formula  case  functional  remark  result
wurtzite Al₀.₆₇Sc₀.₃₃N(0001) capacitor with short-circuited Mo(110) electrodes  8 cation planes thick, ordered alloy with zigzag chains of the rarer cation, bcc Mo strained to fit the film, abrupt single-domain model, with Nb in place of the metal of the electrode's first plane at its top interface, polarized toward the top interface, planes counted from the interface that the polarization points away from  r2SCAN+rVV10  not checked against measurements  out-of-plane polar displacement of cations relative to anions in cation layer 1 0.54 Å; out-of-plane polar displacement of cations relative to anions in cation layer 2 0.51 Å; out-of-plane polar displacement of cations relative to anions in cation layer 3 0.51 Å; out-of-plane polar displacement of cations relative to anions in cation layer 4 0.52 Å; out-of-plane polar displacement of cations relative to anions in cation layer 5 0.52 Å; out-of-plane polar displacement of cations relative to anions in cation layer 6 0.51 Å
Al(CH3)F adsorbed on Rh(100)  -  rev-vdW-DF2  -  Bader charge on the adsorbate (net) 0.86 e; adsorbate-induced work function change, one adsorbate per 1.16 nm² 0.17 eV; top harmonic vibrational frequency of the adsorbed species 2918 cm-1
amorphous In-Ga-Zn oxide (In:Ga:Zn = 3:1:1)  O atom (bonded to 2 In, 1 Ga and 1 Zn; to 1 In, 1 Ga and 1 Zn without the defect; 2.88 Å from the defect) at an O vacancy (charge +2; the missing O was bonded to 2 In and 2 Zn; nearest metals In at 2.0 Å, In at 2.2 Å, Zn at 2.6 Å, Zn at 2.9 Å and Zn at 3.1 Å)  r2SCAN meta-GGA  not checked against measurements; a learned potential made the glass; includes a lasting rearrangement of the glass; without the cell's charged background, about 0.2 eV higher per unit of positive charge; with the core hole its sign may differ  O 1s binding energy shift without final-state effects, relative to the O average in the defect-free film 0.01 eV; O 1s BE shift (initial state only, same atom, defective minus pristine) 0.54 eV
elementary reaction Al(CH₃)₂Cl₂(ads) + ZrCl₃(ads) → Zr(CH₃)Cl₃(ads) + Al(CH₃)Cl₂(ads) on the Al-terminated (110) surface of ZrAl₃ (D0_23)  -  r2SCAN+rVV10//rev-vdW-DF2  the same calculation in rev-vdW-DF2 missed its lab check; the saddle is only one stage's, and another may be higher; DFT didn't follow the whole path  reaction barrier referenced to the separately adsorbed reactants 0.63 eV